{"compound": "Y₃Cu₂Zn₄ intermetallic", "system": "(001) surface slab, about 8 Å thick (on the ordered crystal's own axes)", "method": "HSE", "workfunction [eV]": 3.53}